Calculated properties

* polar Pca2₁ HfO₂ containing Mn on 9.38% of cation sites together with compensating O-site vacancies on 4.69% of O sites, zero pressure, one Hf₂₉Mn₃O₆₁ SQS: hybrid DFT (HSE06) (remark: not checked against measurements; the polar phase is strongly distorted) average ion-clamped dielectric constant ε∞ 4.32
* polar orthorhombic (Pca21) HfO2 with Ni on 6.25% of the cation sites and compensating vacancies on 3.12% of the O sites, stress-free, one quasi-random Hf30Ni2O62 cell: hybrid DFT (HSE06) (remark: not checked against measurements) average ion-clamped dielectric constant ε∞ 4.36
* tetragonal (P42/nmc) Hf0.5Zr0.5O2 with Eu on 6.25% of the cation sites and compensating vacancies on 1.56% of the O sites, stress-free, one quasi-random Hf15Zr15Eu2O63 cell: DFT (r2SCAN) (remark: not checked against measurements; the tetragonal cell is distorted, and is tetragonal only on average) average ion-clamped dielectric constant ε∞ 4.84
* tetragonal (P42/nmc) ZrO2 with In on 6.25% of the cation sites and Nb on 6.25% of the cation sites, stress-free, one quasi-random Zr28In2Nb2O64 cell: r2SCAN+rVV10 (remark: not checked against measurements) average ion-clamped dielectric constant ε∞ 5.13